First-principles data

LiZr2(PO4)3 (R-3c)
functional: r²SCAN
elastic constant (C11): 184 GPa
elastic constant (C12): 79.2 GPa
elastic constant (C13): 40.8 GPa
elastic constant (C33): 96.4 GPa
elastic constant (C44): 39.3 GPa
elastic constant (C14): -9.2 GPa

K<sub>2</sub>La<sub>2</sub>Ti<sub>3</sub>O<sub>10</sub> (I4/mmm, No. 139)
functional: r²SCAN
mean Bader charge (K): 0.84 e
mean Bader charge (La): 2.18 e
mean Bader charge (Ti): 2.30 e
mean Bader charge (O): -1.29 e

SrBi<sub>2</sub>IrO<sub>6</sub> (P2<sub>1</sub>/c, No. 14)
functional: r²SCAN
distance to the next valence band of its spin: 0.09 eV

C<sub>20</sub>H<sub>20</sub>MnN<sub>2</sub>O<sub>8</sub> (P-1, No. 2)
functional: r2SCAN+rVV10
energy above hull: 194 meV/atom
cohesive energy: 5.03 eV/atom
density: 1.72 g/cm³

hexagonal MnFeGe
functional: r²SCAN
energy of formation: -0.07 eV/atom

HgNiPuO<sub>6</sub> (C2/c, No. 15)
functional: r2SCAN+U
volume: 13.8 Å³/atom

RbBeUS<sub>4</sub> (P2<sub>1</sub>/m, No. 11)
functional: HSE06
calculated least direct gap: 1.01 eV

LiTlPu<sub>2</sub>O<sub>8</sub> (Cmmm, No. 65)
functional: r²SCAN
calculated least direct gap: 0.85 eV
calculated band gap with spin-orbit coupling: 0.68 eV